Computed values

The band of the bend of OH bonded to Si (mixed with the Si-O stretch of OH bonded to Si; motion of the slab's own bonds; 5 modes per cell) at the reacting site after the step O-SiMe3* + BCl3 → O-BCl2* + SiMe3Cl (earlier: SiMe3(NMe2) binds at O-H and loses NMe2 as HNMe2) on α-cristobalite SiO2(101) with 4.9 single silanols per nm² (1.6 nm² cell) was studied in rev-vdW-DF2 (remark: such values missed their lab check in r2SCAN+rVV10; the product may have lower forms), where its intensity-weighted centroid of the harmonic frequencies equals 863 cm⁻¹. Within DD-RSH-CAM, rhenium substituting for aluminum in monoclinic Al3 N4 Y1 (Cm, No. 8) (ordered compound, not a random alloy, Wyckoff site 2a, 4 × N at d_avg = 1.96 Å) (remark: a further charge may be stable) is found to have a maximum stable charge state of 4 e. Si-Si bond cleavage in SiF₃-SiH₂SiH₃ (a cluster model of silicon) by HF in aqueous solution (1 M etchant, 3 more waters treated explicitly, associative channel) was studied in ωB97M-V/C-PCM//B3LYP-D4 (remark: this method missed its lab check; the change with temperature is unreliable; B3LYP-D4 and ωB97M-V disagree, so the saddle may be misplaced), where its per-bond log10 TST rate (rate in s⁻¹) for 1 M etchant at T = 80 °C equals -3.9. a ferroelectric Pca2_1 Hf₀.₅Zr₀.₅O₂(001) film sandwiched between W(110) electrodes under short-circuit conditions (8 cation planes thick, ordered alloy, bcc W strained to fit the film, abrupt single-domain model, polarization counted from cubic fluorite, with Sc in place of all the outermost cations and 1/2 O removed for each outermost cation at its top interface, at the top electrode) was studied in LDA on r2SCAN+rVV10 geometries (remark: the same calculation in r2SCAN+rVV10 missed its lab check; includes any change in the interface's bonding), where its change in electron Schottky barrier height on polarization reversal (P away from minus toward the electrode) equals 1.43 eV. Within DD-RSH-CAM, Sc on Mg's site in Mg3CdTe4 (P-43m) (an ordered alloy) is found to have a distance between Sc and its nearest neighbor Te in the +1 charge state of 2.81 Å, a magnitude of the Sc displacement from its lattice site for defect charge +1 of 0.01 Å, a distance between Sc and its nearest neighbor Te in the 0 charge state of 2.90 Å and a magnitude of the Sc displacement from its lattice site for defect charge 0 of 0.00 Å. The complex formed by tin substituting for gallium and a missing gallium atom in As1 Ga1 (minimum-energy configuration at every charge state) was studied in HSE06, where its relaxation volume at charge -2, Fermi level at the top of the valence band equals -5.9 Å^3, its V_rel (q = -2, EF = CBM) equals -43.4 Å^3, its lowest (most negative or least positive) strain derivative of the formation energy among defect orientations, (001) biaxial tension, charge state -2, Fermi level at the valence band maximum equals 28 meV/%, its (dE_f/dε_∥)_max over orientations, (001) biaxial strain, tension positive, q = -2, EF = E_VBM equals 36 meV/%, its dE_f/dε for uniaxial stress ∥ [110] (ε > 0 in tension, q = -2, EF = E_VBM, min. over orientations) equals 10 meV/% and its formation energy change per unit tensile strain under [110] uniaxial stress, highest value over orientations, q = -2, EF at the valence band maximum equals 19 meV/%. The complex formed by nitrogen substituting for selenium and a missing selenium atom in 2H-WSe₂ (P6₃/mmc, No. 194) (2H polytype, at the measured lattice, charge -1, C1 symmetry, local vibrational mode: the 3rd highest of 4) was studied in HSE06 (remark: the ground state's spin is unsure), where its ν_harm equals 542 cm⁻¹. Within DD-PBE0 on HSE06 geometries, the complex formed by carbon substituting for oxygen and niobium substituting for hafnium in monoclinic HfO₂ (P2₁/c, No. 14) (charge +2, spin 1/2, on the O site with 3 Hf at a mean 2.08 Å, about C1 symmetry, nucleus: O with 1 Nb at 2.13 Å and 3 Hf at 2.13 to 2.33 Å, 2.76 Å from the atom with the most spin) is found to have an isotropic ¹⁷O HFCC of -5.86 MHz, an anisotropic part b of the ¹⁷O hyperfine interaction (A∥ = a_iso + 2b) of -2.81 MHz, a ¹⁷O CQ of 1.14 MHz and a net spin within the atom's Voronoi cell of 0.018 electrons. Within r2SCAN+rVV10, a surface Si atom (bonded to F and 2 Si, and to F of the adsorbate; 1.5 Å below the adsorbate-free surface's top heavy atom) beside reacted ClF3 (split into Cl (on Si) and 3 × F (on Si)) on Si(100)-(2×1) with two F atoms per dimer, one at each end (θ = 0.85 nm⁻²) (remark: other products may be lower) is found to have a bond distance R(Si–F) of 1.60 Å, a d_Si-Si of 2.34 Å and a Si–F(ads) bond length of 1.58 Å. F on O's site next to a vacancy of O in α-quartz GeO2 (P3121) (in its lowest form at each charge) was studied in DD-r2SCAN (remark: not checked against measurements), where its lowest eigenvalue of the elastic dipole tensor in charge state -1, with the Fermi level at the VBM (positive for lattice expansion) equals -10.0 eV, its P2 (principal elastic dipole components ordered P1 ≤ P2 ≤ P3, positive = expansive), q = -1, EF = E_VBM equals -2.5 eV and its most positive principal value of the elastic dipole tensor for charge state -1, Fermi level pinned at the VBM (positive for an expansive defect) equals 0.0 eV. The complex formed by a missing oxygen atom and a missing silicon atom in tetragonal O4 Si1 Zr1 (I4₁/amd, No. 141) (charge -1, spin 1/2, about C1 symmetry, nucleus: Si with 4 O at 1.62 to 1.63 Å, 5.49 Å from the atom with the most spin) was studied in PBEsol on HSE06 geometries (remark: this charge is never the stable one; the isotropic part lacks core polarization), where its isotropic hyperfine interaction with the ²⁹Si nucleus equals -0.94 MHz and its A_dip(²⁹Si) (A∥ = A_iso + 2A_dip) equals -0.24 MHz. Within PBEsol ΔSCF on r2SCAN+rVV10 geometries, a Ti atom (in Cl3Ti; bonded to 3 Cl, and to N and Ti of the surface) of the adsorbed product of the step TiCl4 → TiCl3* + Cl* on clean TiN(100) surface (θ = 0.86 nm⁻²) (remark: its lab check passed, but had no case like this; not fully relaxed in its magnetic state; the product may have lower forms; less sure for a transition metal in a compound) is found to have a Ti 2p3/2 BE shift from the substrate signal of -0.51 eV.